Calculated properties

Formula	Space group	Functional	Result
Zn6S5Se	C222	PET-OMAD-S (machine-learned potential)	shear modulus (Hill average) 32.59 GPa; Young's modulus (Hill average) 85.14 GPa; Poisson's ratio (Hill average) 0.306; longitudinal speed of sound in a polycrystal 5.130 km/s; transverse speed of sound in a polycrystal 2.711 km/s; elastic Debye temperature 334.0 K
Sc3InAl4N8	Pm	MACE-MPA-0 (machine-learned potential)	shear modulus (Hill average) 63.07 GPa; Young's modulus (Hill average) 166.2 GPa; Poisson's ratio (Hill average) 0.318
Sn2MgO5	Cmc21, No. 36	DFT (PBEsol)	shear modulus (Hill average) 60.75 GPa; Young's modulus (Hill average) 159.4 GPa; Poisson's ratio (Hill average) 0.312
ZrGeO4 (zirconium germanate)	P4/nbm, No. 125	rigid-ion Morse (force field)	shear modulus (Hill average) 94.48 GPa; Young's modulus (Hill average) 253.0 GPa; highest zone-centre vibration of the computed cell 941.6 cm⁻¹; Poisson's ratio (Hill average) 0.339; longitudinal speed of sound in a polycrystal 7.990 km/s; transverse speed of sound in a polycrystal 3.944 km/s